Si3GeO8 (P1) / MACE-MPA-0+D3(BJ) (machine-learned potential) (remark: doubtful) / E$_{mix}$ (ref. SiO$_2$ and GeO$_2$, both I$\bar{4}$): 9.640 meV atom⁻¹
monoclinic GeO$_4$Si (Cm) / DFT (LDA) (remark: doubtful: it includes the strain energy of another functional's geometry) / E$_{mix}$ (ref. SiO$_2$ and GeO$_2$, both I$\bar{4}$): 13.29 meV atom⁻¹